Simulation summary

Task: estimate the r2SCAN+rVV10 result for PtS₄F in P1̄.
Answer: mean Pt Bader volume 22.5 Å^3, mean S Bader volume 22.6 Å^3 and mean F Bader volume 15.9 Å^3

Task: estimate the r2SCAN result for La₃Pd₈Zn in R3m.
Answer: mean La Bader volume 20.8 Å^3, mean Pd Bader volume 19.1 Å^3 and mean Zn Bader volume 17.5 Å^3